Calculations on As21 Cs8 Mg32 Sb3 in P4mm, tetragonal with DFT-r2SCAN yield an atomic volume of 27.8 Å³/atom.

With DFT-r2SCAN, we obtain for Cr3 O5 Rb1 in P21/m, monoclinic an atomic volume of 11.7 Å³/atom.

Calculations on Ta10As3Se2 in Cmme with DFT-r2SCAN yield a magnetic moment of 0.00 Bohr magnetons per atom.

With DFT-HSE06, we obtain for Ga1 Na1 Se5 Zn3 in P213, cubic a computed electronic band gap of 2.34 eV.

With DD-RSH-CAM with spin-orbit coupling, we obtain for As4 Cd1 Hg1 Si2 in I-4, tetragonal a computed electronic band gap of 0.95 eV.

With DFT-PBEsol, we obtain for C4 Sc4 Ta1 in C2/m, monoclinic a density ρ of 5.65 g/cm³, a decomposition energy (negative if stable) of 38 meV per atom and a density of states at the Fermi level of 0.34 per eV per atom.

Calculations on Li13Cu4MgAl15Se7S25 in P1 with DFT-r2SCAN yield a magnetic moment of 0.00 Bohr magnetons per atom.

Calculations on C4 Hf3 Ti1 W1 in Cm, monoclinic with DFT-r2SCAN yield an enthalpy of formation of -0.78 eV atom⁻¹.

Calculations on PbSn3O8 in Cmmm with G0W0@r2SCAN yield a computed Eg,dir − Eg (G0W0, no excitonic effects) of 0.00 eV.

With DFT-r2SCAN, we obtain for CuZnTe2 in R3m (slab: large) (remark: −0.30 eV on another face) a DFT-r2SCAN adsorption energy of atomic hydrogen of 0.19 eV.

Calculations on Li1 P1 Sn1 in P63mc, hexagonal with r2SCAN+rVV10 yield a magnetic moment of 0.00 Bohr magnetons per atom.

With DFT-HSE06, we obtain for LiTeOF5 in P1 a computed min. direct gap of 4.78 eV and a computed SOC-corrected band gap of 4.79 eV.